DFT results

Task: estimate the rev-vdW-DF2//r2SCAN+rVV10 result for the etch step (*O)2SiF2 + HF(g) + H2O(g) → (*O)SiF3 + *OH + H2O(g) (HF breaking the Si-O back bond, with H2O as the proton's relay; once the site has reacted with 2 HF) on bare (0001) surface of α-quartz SiO2, capped by siloxane (Si–O–Si) bridges (in-plane cell area of 1.44 nm²) (remark: r2SCAN+rVV10 missed its lab check on barriers; a better way to the gas may need less).
Answer: effective barrier (largest energy rise from an earlier to a later state along the pathway, including desorption) 0.59 eV